According to HISS, HfTiMoCu in P4mm has a D(E) averaged from about 0.4 eV below to about 0.4 eV above EF of 0.687 states/eV per atom.
At the BEEF-vdW level, FeCo2Ga4 in I4/mmm shows a D(E) averaged from about 0.4 eV below to about 0.4 eV above EF of 0.591 states/eV per atom and a largest atomic spin magnetic moment of 0.010 Bohr magnetons.
At the DFT (PBEsol) level, a lanthanum substitutional on yttrium (La_{Y}) in YRh2PtB in P2/m, no. 10 (1 in 6) shows a D(E) averaged from about 0.4 eV below to about 0.4 eV above EF of 0.151 states/eV per atom.
According to DFT (PBEsol), Zr2TaNbGe2 in Immm has a D(E) averaged from about 0.4 eV below to about 0.4 eV above EF of 0.510 states/eV per atom.
According to SOGGA, Co3Pd2 in P-6m2 has a D(E) averaged from about 0.4 eV below to about 0.4 eV above EF of 1.085 states/eV per atom, a spin polarisation in the vicinity of the Fermi level of -57.12 % and a largest atomic spin magnetic moment of 1.999 Bohr magnetons.
According to DFT (PBEsol), a tungsten substitutional on hafnium (W_{Hf}) (site 3 of 4) in Hf4TaNb3N8 in Pm, no. 6 (1 in 8) has a D(E) averaged from about 0.4 eV below to about 0.4 eV above EF of 0.270 states/eV per atom.
According to DFT (PBEsol), a neutral missing zirconium atom (V_{Zr}) in Hf3Zr3NbN8 in R-3m, no. 166 (30-atom cell) has a D(E) averaged from about 0.4 eV below to about 0.4 eV above EF of 0.219 states/eV per atom.
According to r2SCAN meta-GGA, V5MoRu2C2N2 in C2, no. 5 has a D(E) averaged from about 0.4 eV below to about 0.4 eV above EF of 0.633 states/eV per atom and a Mo3RuCN–V3RuCN mixing energy (Imm2 endmembers as reference) of -5.696 meV atom⁻¹.